First-principles data

crystal & system & functional & remark & result \\
\hline
glassy phosphosilicate network of composition Si32P4O74 with 0.125 P atoms per Si & reaction P=O + NH3 → P(NH2)-OH of one molecule with one P=O bond, avg. over 3 typical bond sites & r2SCAN+rVV10 & this method missed its lab check on reaction energies; the glass is a bond-switching model & ΔE_r with respect to the isolated gas molecule and the empty glass host (exothermic if < 0) 0.58 eV \\
H/Si(001)-(2×1) with ε∥ = +1.5% & reaction H* + H* → H2(g) (recombinative desorption) at the two atoms of one dimer (Si-H and Si-H), surface supercell of 2.44 nm² & HSE06-D3(BJ)//r2SCAN+rVV10 with a ωB97M-V cluster correction & not checked against measurements & reaction energy with products at infinite separation 2.30 eV; ΔE_r to the adsorbed product state, prior to desorption 2.23 eV; desorption energy E_des (gaseous product) 0.07 eV \\
bare Ru(0001) surface & reaction Ru(dmbd)(CO)3 → Ru(dmbd)(CO)3* (between the inhibitors; Ru(dmbd)(CO)3 = tricarbonyl(2,3-dimethylbutadiene)ruthenium) at a full inhibitor layer of aniline (bound by aniline → C6H6N* + ½ H2; 1.9 per nm²), supercell area of 1.57 nm² & r2SCAN+rVV10 & not checked against measurements; other bonds change too & reaction energy from the separated reactants to the adsorbed products -3.81 eV \\
the reaction Al(CH3CH(CH2)CH3)2Cl* → Al(CH3CH(CH2)CH3)Cl* + CH3CH(CH2)CH3* on Al-terminated θ-CuAl2(001) & - & rev-vdW-DF2 & this method puts whole depositions too far uphill & ΔE_rxn (species adsorbed separately) -0.10 eV \\
β-Si3N4(0001) bearing 6.0 NH2 groups and 6.0 NH groups per nm² & reaction N-H* + N-SiH2(NHtBu)* → (N)2SiH2* + tBuNH2 (later ligand exchange; following N-H* + SiH2(NHtBu)2 → N-SiH2(NHtBu)* + tBuNH2; the grafted Si is bonded to one NH of the surface), surface supercell of 1.50 nm² & ωB97M-V//r2SCAN+rVV10 with a CCSD(T) cluster correction & not checked against measurements & reaction energy with products at infinite separation 0.61 eV; ΔE_r to the adsorbed product state, prior to desorption 0.30 eV; desorption energy E_des (gaseous product) 0.31 eV \\
Cl-covered Mo(110) (3.6 Cl atoms per nm² on the terrace) & etch step *MoCl3 + *Cl → MoCl4(g) (the Mo is an adatom, and takes Cl from the terrace), cell area 1.12 nm² & r2SCAN+rVV10 & not checked against measurements; a structure isn't fully relaxed & reaction energy with the products still adsorbed 0.17 eV \\
H-transfer step from adsorbed CCHCH2CCCH2CH2CHO to the Ir(211) surface, CCHCH2CCCH2CH2CHO* → CCHCH2CCCH2CH2CO* + H* & - & rev-vdW-DF2 & not checked against measurements & ΔE_rxn (species adsorbed separately) -0.51 eV \\
m-HfO2(-111), clean surface & etch step HBr(g) → Br (on 1 Hf) + H (on 1 O) (HBr splitting its H-Br bond, starting over Hf and O), cell area 1.31 nm² & RPBE//r2SCAN+rVV10 & not checked against measurements & E(product) − E(separated reactants) -1.31 eV \\
reaction Ni(CH2CHCH2)(Cp)* → Ni(cyclo[CCHCHCHCH])(CH2CHCH2)* + H* on Al/Ni-terminated NiAl(110) precovered with 3.2 I per nm² & A = 0.94 nm² & optB88-vdW//rev-vdW-DF2 & this method puts whole depositions too far uphill; the layer rearranges into a higher form than its reference, and a lower one may exist & ΔE_rxn (species adsorbed separately) -0.32 eV \\
OSG network (SiCOH) of composition Si32C16O48H32 whose bridging units are 25% CH2 & reaction Si-O + H2 → Si-H + H-O of one molecule with one Si-O bond, for one representative 1.62 Å Si–O bond, attacked Si coordinated by 3 O and 1 C, leaving O by 2 Si, Si–O–Si angle 138° & r2SCAN+rVV10 & this method missed its lab check on reaction energies; the glass is a bond-switching model & ΔE_r with respect to the isolated gas molecule and the empty glass host (exothermic if < 0) 1.95 eV \\
OH-terminated amorphous SiO2 (4.1 OH nm⁻²) & reaction [C4H10O3P]* + Ru(dmbd)(CO)3 → [C4H10O3P]Ru(dmbd)(CO)2* + CO (Ru(dmbd)(CO)3 = tricarbonyl(2,3-dimethylbutadiene)ruthenium) at a full inhibitor layer of butylphosphonic acid (bound by BuPO3H2 + OH* → PC4H10O3* + H2O; 3.4 per nm²), less one molecule per cell,, supercell area of 1.45 nm² & optB88-vdW//r2SCAN+rVV10 & not checked against measurements; one patch of a glass that a learned potential made; the reference layer relaxed to a lower form; the slab has a lower form & reaction energy from the separated reactants to the adsorbed products 0.43 eV; reaction energy from the separated reactants to the separated products 0.71 eV \\
fluorinated α-Al2O3(0001), with 15.3 F per nm² & ligand transfer F* + TiCl4 → Cl* + TiFCl3, which hands Cl to a top Al atom (originally bonded to 3 O and 3 F), 1.37 nm² cell & RPBE//r2SCAN+rVV10 & not checked against measurements; a surface atom is also pulled from its site; the product has a lower form & reaction energy from the separated reactants to the separated products 1.97 eV; desorption energy of the product molecule -0.27 eV \\